First-principles data

Task: estimate the r2SCAN meta-GGA result for P substituting for Al at the Σ3 (112)[1$\bar{1}$0] symmetric tilt grain boundary in CsCl-type RuAl (segregant areal density 1.15 nm^-2) (remark: not checked against measurements; the solute's site lies off the boundary plane).
Answer: segregation energy relative to the equivalent site in bulk RuAl (negative if bound), most stable site 0.06 eV